At the RPA@r2SCAN level, orthorhombic RbNaLiH3 (Imm2) (remark: doubtful: the cell and its end members may not have kept one structure) shows a ΔE$_{mix}$ vs. Immm RbNa$_{2}$H$_{3}$ and Immm RbLi$_{2}$H$_{3}$ of 18.57 meV/atom.
At the DFT-r2SCAN level, Li$_{3}$NaRb$_{2}$H$_{6}$ (C2) (remark: doubtful: the cell and its end members may not have kept one structure) shows a ΔE$_{mix}$ vs. Immm RbNa$_{2}$H$_{3}$ and Immm RbLi$_{2}$H$_{3}$ of 11.07 meV/atom.